DFT results

Formula & Space group & Case & Functional & Remark & Fermi contact hyperfine coupling a$_{iso}$ of ¹⁷O [MHz] & Anisotropic ¹⁷O hyperfine coupling constant b (A∥ = a + 2b) [MHz] \\
\hline
monoclinic HfO2 & P21/c & N on O's site next to Ti on Hf's site, charge 0, spin 1/2, on the O site with 3 Hf at a mean 2.08 Å, about C1 symmetry, nucleus: O with 3 Hf at 2.02 to 2.16 Å, 2.81 Å from the atom with the most spin & r²SCAN on HSE06 geometries & this charge is never the stable one; in a test radical the isotropic part was over 25% off the all-electron value & -11.0 & -5.37 \\